First-principles data

rev-vdW-DF2 run on GeBiSbS4 (R3m), neutral Sb-on-Ge antisite, 28-atom cell finished: average outward relaxation of the first-neighbor shell around the defect = 0.036 Å, maximum host-atom displacement Δr_max = 0.077 Å
HSE06@PBE run on trigonal AsB (No. 156), nanosheet, 2 layers finished: ionization energy = 5.1 eV